Calculated properties

Task: estimate the LDA result for the CoPt2Cu(110) surface (No. 123) (5.7 Å thin film) (remark: doubtful: it includes the strain energy of another functional's geometry).
Answer: surface energy 2.93 J/m²

Q: What does MACE-MPA-0 (machine-learned potential) give for AgCoF4 (No. 65) (remark: not the ground state)?
A: The volume is 14.7 Å³ per atom.

Q: What does r²SCAN give for a Bi dopant on an As site (6-fold site) in La2PtAs2 (No. 194) (1/12 substitution)?
A: The substitution energy is 1.27 eV.

Task: estimate the r²SCAN result for a neutral Au interstitial in La4Pt3Au (Pmm2) (32-atom cell).
Answer: density of states within about 0.4 eV of the Fermi level 0.695 states/eV per atom

Task: estimate the r²SCAN result for the Sc6SiTe5(010) surface (No. 12) (18.3 Å thin film).
Answer: work function 3.34 eV

Q: What does r²SCAN give for a neutral vacant N site (4-fold site) in Hf4N5 (No. 87) (36 atoms/cell)?
A: The mean outward shift of the defect site's first shell of neighbours is 0.203 Å and the largest shift of a host atom is 0.203 Å.

Task: estimate the r²SCAN result for a neutral vacant Au site (14-fold site) in Ca4Au3Sb (No. 139) (32-atom cell, chemical potentials of the pure elements).
Answer: formation energy 1.00 eV

Task: estimate the HSE06 result for a C dopant on a N site in Ga4NP2As (No. 8) (1/4 substitution) (remark: doubtful: it includes the strain energy of another functional's geometry).
Answer: substitution energy 1.88 eV

Task: estimate the HSE06 result for a Sb dopant on a Sn site in cubic niobium-tin (1/8 substitution).
Answer: substitution energy -0.72 eV

Q: What does PBEsol give for ordered Zr0.25Ti0.75Zn2 (No. 156)?
A: The density of states within about 0.4 eV of the Fermi level is 0.716 states/eV per atom, the spin polarisation near the Fermi level is -12.29 % and the largest spin moment on one atom is 1.095 μB.

Task: estimate the EAM (force field) result for the CoAg2Cu3(10-10) surface (No. 164) (4.6 Å thin film).
Answer: surface energy 1.35 J/m²

Q: What does HSE06 give for Sb substituting for Te in Zn3S2Te (P3m1) (1 in 4) (remark: doubtful)?
A: The net spin moment of the cell is 0.000 μB and the largest spin moment on one atom is 0.000 μB.

Q: What does r²SCAN give for a Na dopant on a Zr site in rock-salt zirconium carbide (1/16 substitution)?
A: The substitution energy is 7.13 eV.

Q: What does PBEsol+U give for a Fe dopant on a Mn site in A-site-ordered perovskite CaCu3Mn4O12 (12.5% Fe doping)?
A: The net spin moment of the cell is 31 μB and the largest spin moment on one atom is 4.132 μB.

Q: What does HSE06 give for Sc2Zr3Zn2 (No. 160) (remark: doubtful: it includes the strain energy of another functional's geometry)?
A: The formation energy is -0.17 eV per atom.

Task: estimate the HSE06 result for Ba4RhO6 (No. 139).
Answer: density of states within about 0.4 eV of the Fermi level 0.277 states/eV per atom